DFT results

Within r2SCAN, ZrTa₂GaC₂ [P6₃mc] is found to have an average DOS within approximately ±0.4 eV of the Fermi level of 0.295 states/eV per atom.
Within HSE06, Rh₅Cd [P4/mmm] is found to have a volume of 14.4 A^3/atom.
Zr₂TaC₂ [C2/c] was studied in OFR2, where its average DOS within approximately ±0.2 eV of the Fermi level equals 0.387 states/eV per atom.
ordered Mg₀.₅Zn₀.₅BeSeS [P2] was studied in PBEsol+U, where its relative permittivity εr (electronic contribution, averaged over directions) equals 5.564 and its n_avg (long-wavelength limit, mean over directions) equals 2.359.
Cd3S2Te [Imm2] was studied in r2SCAN (remark: without LO-TO splitting), where its highest optical phonon frequency at Γ equals 278 1/cm.
Within MACE-MPA-0 (machine-learned potential), CdSnSeO₆ [P312] is found to have a bulk modulus K of 108 GPa.
K₂Na₂TiTe₄ [C222] (under biaxial strain of -2% in the (100) plane) was studied in r2SCAN, where its E(ε) − E(0) equals 1.578 meV/atom and its average in-plane stress (tensile positive) equals -0.320 GPa.
ordered Cs₀.₅K₀.₅MgSb [P4mm] was studied in PET-OMat-S+D3(BJ) (machine-learned potential), where its bulk modulus K equals 21 GPa.
Li₂ZnSnTe₄ [I4̄2m] was studied in r2SCAN, where its formation energy from the elements equals -0.66 eV/atom.
ordered Ti₀.₅Zr₀.₅VN₂ [P3m1] (with the lattice vectors of TiNbV₂N₄) was studied in PBEsol, where its average DOS within approximately ±0.2 eV of the Fermi level equals 0.500 states/eV per atom.
Within rVV10, Sn₃PbF₄Br₄ [Cm] is found to have a mean Sn–neighbor distance (3 nearest neighbors) of 2.345 Å and a mean Pb–neighbor distance (3 nearest neighbors) of 2.506 Å.
Within LAK, WC-type RuB (under biaxial strain of +3.6% in the (112̄0) plane) is found to have a volume of 10.9 A^3/atom.